Crystal & Space group & Case & Theory & Remark & Result \\
\hline
fluorinated wurtzite ZnO(10-10) with 11.9 F per nm² & - & surface O atom (bonded to H and 3 Zn; 1.7 Å below the adsorbate-free surface's top heavy atom) beside reacted HF (split into F (on Zn) and H (on O)), coverage 0.75 × 10¹⁴ cm⁻² & HSE06 ΔSCF on r²SCAN+rVV10 geometries & its lab check passed, but had no case like this; the surface is metastable, as it has a lower form; other products may be lower & O 1s binding energy (referenced to the vacuum level of the adsorbate-free surface, calibrated to one measured line) 539.75 eV; O 1s core-level shift with respect to the substrate line 2.50 eV \\
amorphous Nb2O5 with one added Ir atom & - & in charge state +3, mean value across supercells & r²SCAN & a learned potential made the glass; a saddle is unconfirmed & Bader charge on the iridium (Ir) atom at the migration transition state 1.48 e; M_tot at the migration TS 0.0 μB; Ir nearest-neighbor distance at the top of the migration barrier 1.95 angstrom; strain energy of the amorphous host at the migration saddle point 4.65 eV \\
amorphous phase of In-Ga-Zn-O with 3:2:1 cation stoichiometry & - & O atom (bonded to 2 In and 2 Zn; 2.94 Å from the defect) at interstitial H (charge -1; as H on metal; nearest metals Ga at 1.6 Å, In at 2.3 Å, Zn at 2.7 Å, In at 2.8 Å and In at 3.3 Å) & LAK on r²SCAN geometries & such values missed their lab check; a learned potential made the glass; usually not the lowest form at this charge; the sign means little, as η is near 1 & ¹⁷O C_Q -2.71 MHz \\
Ge(100)-(2×1), with one Cl on each dimer atom & - & one impact of a neutral 25 eV Ar atom, incident along the normal, aimed at a point 0.1 Å from the highest atom, which is Cl, on a line that passes 0.10 Å from Cl 2.0 Å above the top and 0.69 Å from Ge at the top, slab at 0 K & r²SCAN molecular dynamics & not checked against measurements; one trajectory, not a mean & E_kin(reflected Ar) 0.87 eV; E_out/E_in for reflected Ar 3.5 %; polar exit angle θ_f of scattered Ar, measured from the normal 28 °; deflection angle of the reflected Ar from its incoming direction 152 ° \\
surface step Co(CO)3(NO)(ads) → Co(CO)3(ads) + NO(ads) on Co/Si-terminated CoSi(100) with a preadsorbed I coverage of 4.3 nm⁻² & - & supercell area of 1.17 nm² & rev-vdW-DF2 & - & TS Co···N distance (bond cleavage) 2.50 angstrom; modulus of the imaginary harmonic frequency of the transition structure on a rigid slab 94 cm-1; net Bader charge of the adsorbate at the transition state -0.43 e; ZPE correction to the forward barrier 0.00 eV \\
formation of [Rh(C3H2O4)(H2O)4]⁺ from [Rh(H2O)6]³⁺ and C3H2O4²⁻ in aqueous solution with release of 2 H2O & - & ligand, in any protonation state: malonate & ωB97M-V/SMD//B3LYP-D4 with 12 explicit outer waters & this method missed its lab check; the method's mean absolute error on like measurements is 2.5 log units & log10 K_assoc at T = 25 °C 14.7; ΔG°_rxn(25 °C) -84.2 kJ mol⁻¹ \\
ZnF2(110) & - & reaction Zn(CF3COO)* + F* + CF3COOH(g) → Zn(CF3COO)2* + HF(g) at a top Zn atom (originally bonded to 5 F), 1.65 nm² supercell & HSE06-D3(BJ)//r²SCAN+rVV10 & not checked against measurements; a state may be metastable & energy change on ligand uptake 0.10 eV \\
bare (111) face of Cu2O & - & surface Cu atom (bonded to O; 1.1 Å below the adsorbate-free surface's top heavy atom; one of 2 alike) beside reacted NF3 (split into NO (with O from the slab, with no bond to the surface) and 3 × F (on Cu)), coverage 0.81 × 10¹⁴ cm⁻² & r²SCAN ΔSCF on r²SCAN+rVV10 geometries & its lab check passed, but had no case like this; another termination may be more stable; the surface is metastable, as it has a lower form; includes a rearrangement of the slab; its calibration, in a metal, may not carry over; other products may be lower; less sure, as electrons probably drifted into a level that the hole pulls down; less sure for a transition metal in a compound & Cu 2p3/2 binding energy (referenced to the vacuum level of the adsorbate-free surface, calibrated to one measured line) 937.22 eV \\
hydroxylated α-cristobalite SiO2(101) (single silanols, 4.9 OH/nm²) & - & loss peak (mostly the O-H stretch of hydrogen-bonded OH bonded to Si; the higher in wavenumber of 2 such) in the infrared difference spectrum (after less before, reacting groups only, field normal to the surface, 20 cm-1 line width) of the step Hf-O-H* + ZnEt2 → Hf-O-ZnEt* + C2H6 (earlier: HfCl4 binds at O-H and loses Cl as HCl, then H2O replaces the grafted group's Cl with OH, releasing HCl (three times)), 1.6 nm² surface cell & r²SCAN+rVV10 & not checked against measurements; the product may have lower forms & IR int. loss (normalized per cell, height-matched single line) 380 km/mol \\
F-43m GaSb containing 2.7×10²⁰ cm⁻³ of Si_Sb defects (1.56% of Sb sites) & - & ordered neutral dopants, r2SCAN+rVV10 lattice parameters of the pristine host, spin-orbit coupling neglected & TASK on r²SCAN geometries & the same calculation in HSE06 missed its lab check & calculated band-gap change ΔE_g for jellium hole doping of the pure host to the same carrier concentration 0.000 eV; optical gap widening in a charged cell of the undoped host with as many holes and a uniform negative background 0.321 eV; hole optical effective mass (undoped host, same hole concentration, jellium background) 0.293 m_0; unscreened plasma energy of the undoped host at the same hole concentration with a jellium background 1.14 eV \\
corundum (alumina) & - & Si_Al–Zn_Al pair, charge +1, spin 1/2, about C1 symmetry, nucleus: O with 4 Al at 1.85 to 1.99 Å, 5.92 Å from the atom with the most spin & HSE & - & ¹⁷O isotropic hyperfine coupling constant -3.90 MHz; uniaxial hyperfine constant b of the oxygen-17 nucleus (A∥ = a + 2b) -4.26 MHz; ¹⁷O quadrupolar coupling constant C_Q 2.32 MHz; EFG asymmetry (V_xx − V_yy)/V_zz 0.39; net spin within the atom's Voronoi cell 0.024 electrons; s-projected spin magnetization within the atom's PAW sphere 0.001 electrons \\
gas-phase ligand exchange Co(EtCp)2 + AlH3 → CoH(EtCp) + AlH2(EtCp) & - & - & transition-state theory with Eckart tunneling on r²SCAN-D4//ωB97X-D3(BJ) & not checked against measurements; needs a change of spin, so may be far slower; another path, which needs no crossing of spins, may set the rate; overstated, as the saddle lies below the reactants & log10 k at 100 °C (quartet path, high-pressure limit, k in cm³ molecule⁻¹ s⁻¹) -22.0; log10 k at 200 °C (quartet path, high-pressure limit, k in cm³ molecule⁻¹ s⁻¹) -18.5; log10 k at 300 °C (quartet path, high-pressure limit, k in cm³ molecule⁻¹ s⁻¹) -16.3; log10 k at 400 °C (quartet path, high-pressure limit, k in cm³ molecule⁻¹ s⁻¹) -15.3 \\
monoclinic hafnium oxide & P2_1/c, no. 14 & C_O–La_Hf pair, charge 0, spin 1/2, on the O site with 4 Hf at a mean 2.20 Å, about C1 symmetry, nucleus: O with 1 C at 1.40 Å and 3 Hf at 2.21 to 2.38 Å, 1.4 Å from the atom with the most spin & DD-PBE0 on HSE06 geometries & - & ¹⁷O isotropic hyperfine coupling constant -21.1 MHz; uniaxial hyperfine constant b of the oxygen-17 nucleus (A∥ = a + 2b) -32.6 MHz; ¹⁷O quadrupolar coupling constant C_Q -7.13 MHz; net spin within the atom's Voronoi cell 0.183 electrons \\
HfZrO4 & Pc & La on Hf's site next to N on O's site, polar orthorhombic phase, Hf and Zr in alternate (001) planes, charge 0, on the O site with 2 Hf at 2.12 to 2.24 Å and 2 Zr at 2.15 to 2.26 Å, atom: O with 2 Zr at 2.12 to 2.25 Å, 1 Hf at 2.16 Å and 1 La at 2.44 Å, 2.4 Å from the defect & PBEsol ΔSCF on r²SCAN geometries & such values missed their lab check & O 1s core-level shift relative to the same site in the perfect crystal -0.35 eV; O 1s core-level binding energy shift relative to the average over O sites in the perfect crystal -0.12 eV \\
β-phase Si3N4 (10-10) surface with areal densities of 4.5 NH2/nm² and 4.5 NH/nm² & - & band of the rock of CH3 bonded to Si (mixed with the antisymmetric Si-C stretch of CH3 bonded to Si; motion of the slab's own bonds; the 3rd highest in wavenumber of 3 such; 2 modes per cell) at the reacting site after the step N-H* + SiMe3(NMe2) → N-SiMe3* + HNMe2, 1.3 nm² surface cell & GGA-PBEsol & not checked against measurements; the product may have lower forms; less sure, as it couples to atoms that were held & IR intensity per cell from the dynamic dipole normal to the surface 3.7 km/mol \\
shorted capacitor of wurtzite Al0.67Sc0.33N (0001) on Al(111) and under Ru(0001) & - & 8 cation planes thick, ordered alloy with zigzag chains of the rarer cation, fcc Al and hcp Ru strained to fit the film, abrupt single-domain model, at the bottom electrode & r²SCAN+rVV10 & this method missed its lab check; an electrode reconstructed; includes any change in the interface's bonding & change in electron Schottky barrier height on polarization reversal (P away from minus toward the electrode) 0.07 eV; effective screening length λ 0.003 angstrom \\